DFT-HSE06 run on V_O with added N near the a-SiO₂/a-InGaZnO₄ interface (model 2), in the amorphous SiO₂, 1.8 Å away from interface 2 (remark: one site in one model; this method missed its lab check) finished: +3/+2 trap level above the valence band edge of amorphous InGaZnO₄ = 0.53 eV, +2/+1 trap level above the valence band edge of amorphous InGaZnO₄ = 1.13 eV, +1/0 trap level above the valence band edge of amorphous InGaZnO₄ = 1.62 eV, 0/-1 trap level above the valence band edge of amorphous InGaZnO₄ = 2.12 eV
DFT-r2SCAN run on interstitial hydrogen near the interface between amorphous Al₂O₃ and the underlying amorphous InGaZnO₄, d = 4.7 Å from interface 1 into a-InGaZnO₄, bonding: 1 O (q = +1), 1 In + 1 Zn (q = -1) (remark: one site in one model; one charge is only metastable; includes a wider rearrangement of the stack; not converged with the cell's size; its depth differs with its charge; the same calculation in HSE06 missed its lab check) finished: +1/-1 trap level above the valence band edge of amorphous InGaZnO₄ = 2.53 eV
TASK run on an O vacancy near the interface of amorphous HfO2 on amorphous InGaZnO4, 5.2 Å into the amorphous InGaZnO4 from interface 2, at a site bonded to 1 Ga + 2 In (remark: one site in one model; a metastable level in HSE06; the glass itself may hold the carrier; includes a wider rearrangement of the stack; not converged with the cell's size; the same calculation in HSE06 missed its lab check) finished: +1/0 trap level above the valence band edge of amorphous InGaZnO₄ = 0.94 eV